Simulation summary

Within PBEsol on r2SCAN+rVV10 geometries, rutile TiO2 ((101) film clamped to the lattice of MoO2, space group P1, the ideal rutile cell's axes) (remark: not checked against measurements) is found to have a mean Born effective charge Z*_aa of Ti of 5.22 e, a mean Born charge of titanium in the b direction of 5.54 e, an average Born effective charge of Ti along the c axis of 7.42 e, a mean Born effective charge Z*_aa of O of -2.61 e, a mean Born charge of oxygen in the b direction of -2.77 e and an average Born effective charge of O along the c axis of -3.71 e.
the reaction CH3C(CH)CC(CH)CH3* → CH3C(C)CC(CH)CH3* + H* on Ru(10-11) was studied in RPBE//rev-vdW-DF2 (remark: not checked against measurements), where its reaction energy at infinite separation of the adsorbed species equals -0.24 eV.
Substitutional cobalt on the hafnium site in hafnium(III) nitride (Fm-3m) was studied in r2SCAN meta-GGA, where its partial charge on cobalt from Bader analysis equals 0.81 e, its local magnetic moment on Co equals 1.95 Bohr magnetons, its V_rel equals -2.5 Å³ and its closest Co-N contact equals 2.30 Å.
Within HSE06 ΔSCF on r2SCAN+rVV10 geometries, an O atom (in OH; bonded to H, and to Si of the surface; donating an H bond to O) of reacted O2 (split into 2 × OH (with H from the slab, on Si)) on 4H-SiC(0001), with one H on each top Si atom (coverage 1.02 per nm²) (remark: not checked against measurements; other products may be lower) is found to have an O 1s binding energy shift relative to O bonded to 2 H in gas-phase H2O of -2.99 eV.
single Au atom on freestanding monolayer 1H-WS2 with one W and three adjacent S atoms removed from the upper face (at the saddle point for penetration through the sheet) was studied in r2SCAN+rVV10, where its sheet distortion energy (E_dist) equals 1.21 eV.
Within r2SCAN meta-GGA, the bcc Mo(110) / 15 atomic planes of Ta-terminated rock-salt TaN(111) / bcc Mo(110) junction (listed from the bottom up, matched at 6:5:6 surface cells, strained by up to 0.9%, each crystal's close-packed rows turned from the last one's by 19° then 19°) (remark: an idealized interface; a layer is distorted or partly rebuilt) is found to have an interface spacing between the bottom Mo and TaN of 2.39 Å, a min. Mo-N interatomic distance, Mo/TaN (bottom interface) of 3.74 Å and a min. Mo-Ta interatomic distance, Mo/TaN (bottom interface) of 2.63 Å.
Within DFT (PBEsol), the exchange of a host Au atom with a neighboring Au vacancy in gold dialuminide (Fm-3m) (jump vector (0, 0.5, 0.5) in fractional coordinates, jump length 4.25 Å) (remark: not checked against measurements) is found to have a migration barrier of 2.80 eV.
Within B3LYP-D4/C-PCM, the aqueous cleavage of the Si-C bond of SiF3-CH(SiH3)2 (a cluster model of SiC or SiCO) by OH⁻ (3 further explicit waters, etchant at 1 mol/L, associative path) (remark: this method missed its lab check) is found to have a Gibbs free energy at 25 °C of the upper point relative to the lower point (points taken from the ωB97M-V barrier) of 136.1 kJ/mol.
The etch step *MoOCl + *Cl → MoOCl2(g) (the Mo is an adatom, and takes Cl from the terrace) on Mo(110) with 5.4 Cl per nm² on its terrace (1.12 nm² cell) was studied in transition-state theory on r2SCAN+rVV10 (remark: not checked against measurements; the products lie above the transition state), where its base-10 logarithm of the rate constant over the barrier, in s⁻¹, at 25 °C equals 7.3, its base-10 logarithm of the rate constant over the barrier, in s⁻¹, at 250 °C equals 9.8 and its base-10 logarithm of the rate constant over the barrier, in s⁻¹, at 600 °C equals 11.1.
a pair of neutral As and Tl atoms in vacuum (lowest-energy state found, μ > 0 for Tl(δ+) polarity) was studied in scalar-relativistic r2SCAN, where its dipole at 0.8 Å internuclear separation equals -0.72 D, its dipole at 0.9 Å internuclear separation equals -1.35 D, its dipole at 1 Å internuclear separation equals -0.49 D, its dipole at 1.1 Å internuclear separation equals 0.20 D, its dipole at 1.2 Å internuclear separation equals 0.68 D and its dipole at 1.3 Å internuclear separation equals 1.05 D.
Within rev-vdW-DF2, the band of the skeletal bend at CH bonded to two C (the lower in wavenumber of 2 such; one mode per cell) at the reacting site after the step O-H* + SiPh(OMe)3 → O-SiPh(OMe)2* + MeOH on α-cristobalite SiO2(101) with 4.9 single silanols per nm² (1.6 nm² cell) (remark: such values missed their lab check in r2SCAN+rVV10; the product may have lower forms) is found to have a ν̃_harm of 612 cm⁻¹.
Within PBEsol ΔSCF on HSE06 geometries, an N atom (bonded to 1 Al at 1.91 Å and 3 Ga at 1.95 Å; 5.1 Å from the defect's centre; 4.2 Å into the Al0.25Ga0.75N from the interface at the N face (000-1) of GaN) at an N vacancy (charge +1; 0.9 Å into the GaN from the interface at the N face (000-1) of GaN) in a stack of coherently strained Al0.25Ga0.75N on GaN(0001) (remark: atoms' shifts narrowly missed their lab check; one small model of the interface; the alloy is an ordered stand-in; includes this model's interface dipole) is found to have a N 1s core-level shift relative to the mean binding energy inside defect-free GaN of 0.21 eV, an initial-state contribution to the N 1s core-level shift relative to the mean line position inside defect-free GaN of 0.11 eV and a N 1s CLS, final-state term (zero at the mean line inside defect-free GaN) of 0.10 eV.
NbOsTe4 (Pmn21) (r²SCAN geometry, a < b < c setting) was studied in HSE06 + Boltzmann transport with a constant mean free path (remark: the same calculation in r2SCAN missed its lab check; without dispersion, so weakly bound layers or chains may lie too far apart; so anisotropic that a polycrystal's value can lie far from the mean), where its weak-field ordinary Hall coefficient at 295 K with the magnetic field along the a axis equals 46.9 ×10⁻¹⁰ m³/C, its ordinary Hall coefficient R_0 at 295 K in a weak field parallel to b (negative for electron-like carriers) equals 17.8 ×10⁻¹⁰ m³/C, its low-field ordinary Hall coeff. (295 K, B ∥ c, n-type negative) equals 16.9 ×10⁻¹⁰ m³/C and its ordinary Hall effect (OHE) coefficient averaged over orientations at 295 K (weak field, negative for electrons) equals 27.2 ×10⁻¹⁰ m³/C.
The reaction Si-H* + SiHCl3 → Si-Cl* + SiH2Cl2 on H-terminated Si0.5Ge0.5(100)-(2×1) (one H per dimer atom) (supercell area 1.22 nm², p_gas = 10 Pa) was studied in transition-state theory on ωB97M-V//r2SCAN+rVV10 (remark: r2SCAN+rVV10 missed its lab check on sticking probabilities; one random arrangement of the alloy; with estimated vibrations), where its common logarithm of the forward reaction rate coefficient (per second, from the adsorbed state) at 250 °C equals -4.3.
A free-standing 1.07 nm thick (100) film of Cu (Fm-3m) (6 atomic layers, with 7.8 O atoms/nm² adsorbed in an ordered layer on the top face) was studied in RPBE on rescaled r2SCAN geometries (remark: this method missed its lab check on elements' work functions), where its average work function of the top and bottom surfaces equals 4.70 eV.
Within r2SCAN-D4//PBE0-D3(BJ), the gas-phase reaction MgCp(NHMe) → MgCp + NHMe (remark: not checked against measurements) is found to have an enthalpy of bond dissociation at 298 K of 281.3 kJ/mol.